Simulation summary

1. α-Si3N4 in P31c, Ce-for-Si substitution (Ce_Si), 6c site, 4-fold coordinated by nitrogen, average site–N distance 1.74 Å: G₀W₀@r²SCAN + r²SCAN relaxation energies (remark: less sure for a partly filled d or f shell; the host's gap may be too narrow; not converged with the cell's size; not checked against measurements) (+/0) donor level above the valence band 1.20 eV
2. triclinic ordered GeSe0.25S0.75 in P-1, Si interstitial defect (Si_i), alloy with ordered site occupancies: hybrid DFT (HSE06) (remark: a lower state may be missing; this method missed its lab check) (2+/2−) transition level above the valence band 0.84 eV, (2+/2−) transition level below the conduction band 0.80 eV
3. w-AlN, C-Zr pair (C_N–Zr_Al), most stable configuration of each charge state: hybrid DFT (HSE06) (remark: not checked against measurements) (+/0) donor level above the valence band 1.12 eV, d(ET − EV)/dp, +1/0 level 2 meV/GPa, pressure coefficient of the depth of the (+1/0) charge transition level below the conduction band edge 41 meV/GPa
4. cubic Sc2O3 in Ia-3, Co-for-Sc substitution (Co_Sc), substitutional site 8a, coordination number 6 with O ligands, mean bond length at the site 2.12 Å: hybrid DFT (HSE06) (remark: less sure for a partly filled d or f shell; a charge may not be stable; the carriers may be the host's own; the host's gap may be too narrow; this method missed its lab check) (4+/3+) transition level above the valence band 0.11 eV, (4+/3+) transition level below the conduction band 5.61 eV, (3+/+) transition level above the valence band 0.13 eV, (3+/+) transition level below the conduction band 5.58 eV
5. diamond-cubic Ge in Fd-3m, Cd at a substitutional site (Cd_Ge), most stable configuration of each charge state: hybrid DFT (HSE06) (−/2−) double acceptor level above the valence band 0.26 eV, d(ET − EV)/dp, -1/-2 level 9 meV/GPa, pressure coefficient of the depth of the (-1/-2) charge transition level below the conduction band edge 41 meV/GPa [experimental value: Ge (Fd-3m): defect level above the valence band = 0.06 eV (for Cd, double acceptor, first ionization)]
6. ordered Hf0.5Zr0.5O2 in Pc, Sc-vacancy pair (Sc_Hf–V_O), O site, 2 Hf + 2 Zr neighbours at a mean 2.19 Å, net moment 0 μB at charge -1 and 1 μB at charge -2: HISS (remark: the pair isn't bound at some charges; this method missed its lab check) (−/2−) double acceptor level above the valence band 6.07 eV, (−/2−) double acceptor level below the conduction band 0.42 eV
7. diamond (C), nitrogen–vacancy centre (N_C–V_C), overall spin moment 0 μB when the defect charge is +1, 1 μB when it is 0: DD-r²SCAN (remark: may be a broken-symmetry spin state) (+/0) donor level above the valence band 0.72 eV, (+/0) donor level below the conduction band 4.86 eV
8. stibnite Sb2S3 in Pnma, Mo-for-Sb substitution (Mo_Sb), 4c site, 5-fold coordinated by sulfur, average site–S distance 2.70 Å: DD-RSH-CAM (remark: less sure for a partly filled d or f shell; a charge may not be stable) (3+/2+) triple donor level above the valence band 0.29 eV, (3+/2+) triple donor level below the conduction band 1.53 eV, (2+/+) double donor level above the valence band 0.41 eV, (2+/+) double donor level below the conduction band 1.40 eV, (+/0) donor level above the valence band 0.53 eV, (+/0) donor level below the conduction band 1.28 eV
9. cubic ordered In0.25Al0.75P in P-43m, vanadium-for-In substitution, alloy with ordered site occupancies: r²SCAN with HSE06 band edges (remark: less sure for a partly filled d or f shell; the host's gap may be too narrow; this method missed its lab check) (+/0) donor level above the valence band 0.33 eV, (+/0) donor level below the conduction band 2.07 eV, (0/−) acceptor level above the valence band 2.06 eV, (0/−) acceptor level below the conduction band 0.34 eV
10. Ir interstitial in a-ZrSiO4, averaged over cells with only the lowest-energy site of each counted: r²SCAN+rVV10 on r²SCAN geometries (remark: not checked against measurements; a learned potential made the glass) (3+/2+) triple donor level above the valence band 1.31 eV, (2+/+) double donor level above the valence band 1.67 eV, (+/0) donor level above the valence band 2.92 eV, (0/−) acceptor level above the valence band 3.05 eV
11. cubic Y2O3 in Ia-3, vacancy on the Y sublattice (V_Y), at the Y site with 6 O neighbors (average distance 2.28 Å), spin moment 1 μB in the 0 charge state and 0 μB in the -1 charge state: DD-r²SCAN (remark: one charge is never the lowest (negative U)) (0/−) acceptor level above the valence band 2.71 eV, (0/−) acceptor level below the conduction band 4.10 eV
12. MgZn7Se8 in F-43m, F on Se's site, an ordered alloy, on the 16e site with 3 Zn + 1 Mg neighbours at a mean 2.47 Å: hybrid DFT (HSE06) (remark: the host's gap may be too narrow; this method missed its lab check) (+/−) transition level above the valence band 2.18 eV, (+/−) transition level below the conduction band 0.32 eV
13. α-Al2O3 in R-3c, interstitial Al, net spin 1 μB at charge +2 and 0 μB at charge +1: DFT (r2SCAN) (remark: one charge is never the lowest (negative U); this method missed its lab check) (2+/+) double donor level above the valence band 5.57 eV, (2+/+) double donor level below the conduction band 1.58 eV
14. Cr substitutional at the Mo site of freestanding single-layer 2H-MoSe2: dielectric-dependent range-separated hybrid r²SCAN (remark: a charge is only barely stable; such values missed their lab check) (+/0) donor level above the valence band 0.11 eV, (+/0) donor level below the conduction band 2.32 eV, Fermi-level position of the +1/0 charge-state transition, with the vacuum level as zero -5.87 eV
15. c-In2O3, Os-for-In substitution (Os_In), at the In site with 6 O neighbors (average distance 2.18 Å), spin moment 3 μB in the +2 charge state and 2 μB in the +1 charge state: hybrid DFT (HSE06) (2+/+) double donor level above the valence band 2.13 eV, (2+/+) double donor level below the conduction band 0.47 eV
16. hexagonal BN, vacancy on the B sublattice (V_B), spin magnetic moments of 1 and 0 μB in charge states -2 and -3, respectively, metastable in charge state -2: hybrid DFT (HSE06) (remark: an unsure charge correction) (2−/3−) triple acceptor level above the valence band 4.24 eV, (2−/3−) triple acceptor level below the conduction band 1.30 eV
17. HfSiO4 in I41/amd, K on Si's site: G₀W₀@r²SCAN + r²SCAN relaxation energies (remark: the host's gap may be too narrow; the carriers probably lie mostly on the host's atoms; not converged with the cell's size; not checked against measurements) (3+/2+) triple donor level above the valence band 1.53 eV, (2+/+) double donor level above the valence band 1.41 eV
18. monoclinic ZnGaInO4 in P2/m, Al-vacancy pair (Al_Ga–V_Zn), cation-ordered structure, total magnetic moment 1 μB for q = +1 and 0 μB for q = 0: hybrid DFT (HSE06) (remark: one charge is never the lowest (negative U)) (+/0) donor level above the valence band 1.30 eV, (+/0) donor level below the conduction band 1.72 eV
19. MgZn3Se4 in P-43m, Te on Se's site, an ordered alloy: DD-RSH-CAM (remark: a charge may not be stable) (2+/0) transition level above the valence band 0.21 eV, (2+/0) transition level below the conduction band 3.16 eV
20. hexagonal La2O3 in P-3m1, N-for-O substitution (N_O), overall spin moment 1 μB when the defect charge is 0, 0 μB when it is -1: DFT (r2SCAN) (remark: this method missed its lab check) (0/−) acceptor level above the valence band 1.60 eV, (0/−) acceptor level below the conduction band 2.62 eV
21. orthorhombic perovskite ZrPbO3 in Pbam, Ag interstitial defect (Ag_i): hybrid DFT (HSE06) (remark: a lower state may be missing; the carriers may be the host's own; less sure for a partly filled d or f shell; the host's gap is unsure; this method missed its lab check) (3+/+) transition level above the valence band 0.69 eV, (3+/+) transition level below the conduction band 3.23 eV, (+/−) transition level above the valence band 3.40 eV, (+/−) transition level below the conduction band 0.53 eV
22. wurtzite ZnO in P63mc, vanadium (V, which isn't a vacancy) on Zn's site, net spin 0 μB at charge +3 and 1 μB at charge +2: DFT (r2SCAN) (remark: this method missed its lab check) (3+/2+) triple donor level above the valence band 0.22 eV, (3+/2+) triple donor level below the conduction band 1.04 eV
23. monoclinic Ga2O3, S-vacancy pair (S_O–V_O), first O site 3-coordinate by Ga, mean 1.91 Å, second O site 3-coordinate by Ga, mean 1.91 Å, spin-only moments 0 μB (charge +2) and 1 μB (charge +1), charge +2 in a higher-lying local minimum: DD-r²SCAN (remark: one charge is never the lowest (negative U)) (2+/+) double donor level above the valence band 4.01 eV, (2+/+) double donor level below the conduction band 1.53 eV
24. cubic GaAs, S-vacancy pair (S_As–V_Ga), overall spin moment 2 μB when the defect charge is 0, 1 μB when it is -1: HISS (remark: the spin is unsure; this method missed its lab check) (0/−) acceptor level above the valence band 0.38 eV, (0/−) acceptor level below the conduction band 1.33 eV
25. zinc-blende ZnS in F-43m, Re on Zn's site: DD-RSH-CAM (remark: spin-orbit coupling matters here, and is left out; less sure for a partly filled d or f shell) (0/−) acceptor level above the valence band 3.96 eV, (0/−) acceptor level below the conduction band 0.14 eV
26. rhombohedral Bi3SbTe6 in R-3m, Cu interstitial defect (Cu_i), alloy with ordered site occupancies: DD-RSH-CAM + a hydrogenic model with r²SCAN's band mass (remark: a lower state may be missing; spin-orbit coupling matters here, and is left out; less sure for a partly filled d or f shell; this method missed its lab check) (+/0) donor level above the valence band 0.56 eV, (+/0) donor level below the conduction band 0.00 eV
27. hexagonal GeO2, Cd-for-Ge substitution (Cd_Ge): DD-RSH-CAM (remark: not converged with the cell's size; the host's gap may be too wide) (3+/+) transition level above the valence band 3.41 eV, (3+/+) transition level below the conduction band 4.96 eV
28. Dy2O3 in Ia-3, Pd on Dy's site, on the 8a site with 6 O neighbours at a mean 2.28 Å: hybrid DFT (HSE06) (remark: less sure for a partly filled d or f shell; the host's gap may be too narrow) (+/0) donor level above the valence band 2.31 eV, (+/0) donor level below the conduction band 3.15 eV, (0/−) acceptor level above the valence band 2.58 eV, (0/−) acceptor level below the conduction band 2.88 eV, (−/2−) double acceptor level above the valence band 3.90 eV, (−/2−) double acceptor level below the conduction band 1.56 eV
29. α-quartz SiO2 in P3221, Zr on Si's site next to a vacancy of O, net spin 0 μB at charge +2 and 1 μB at charge +1, in a metastable form at charge +2: HISS (remark: one charge is never the lowest (negative U); this method missed its lab check) (2+/+) double donor level above the valence band 3.98 eV, (2+/+) double donor level below the conduction band 4.99 eV
30. tetragonal ordered Mg0.5Zn0.5Se in P-4m2, Si-for-Se substitution (Si_Se), alloy with ordered site occupancies: DD-RSH-CAM (2+/0) transition level above the valence band 1.51 eV, (2+/0) transition level below the conduction band 2.24 eV, (0/−) acceptor level above the valence band 2.28 eV, (0/−) acceptor level below the conduction band 1.47 eV, (−/2−) double acceptor level above the valence band 3.40 eV, (−/2−) double acceptor level below the conduction band 0.35 eV
31. tetragonal tin monoxide, substitutional Er impurity at the Sn site: DD-RSH-CAM + a hydrogenic model with r²SCAN's band mass (remark: an unsure finite-size correction; the host's gap may be too wide; this method missed its lab check; 4f levels left out) (+/0) donor level above the valence band 0.55 eV
32. 3C-GaP, Ni-for-Ga substitution (Ni_Ga), overall spin moment 2 μB when the defect charge is -1, 1 μB when it is -2: DFT (r2SCAN) (remark: this method missed its lab check) (−/2−) double acceptor level above the valence band 1.32 eV, (−/2−) double acceptor level below the conduction band 0.52 eV [experimental value: GaP (F-43m): defect level above the valence band = 1.55 eV (for Ni, double acceptor (-/=)), defect level below the conduction band = 0.82 eV (for Ni, second acceptor, substitutional, DLTS and transient capacitance)]